Simulation summary

Ga4P3N (P-43m) by PBE+D3(BJ) (remark: doubtful: it includes the strain energy of another functional's geometry) => mixing energy relative to GaP and GaN in the F-43m structure 143.9 meV per atom
Ga4PN3 (P-43m) by PBEsol => mixing energy relative to GaP and GaN in the F-43m structure 203.8 meV per atom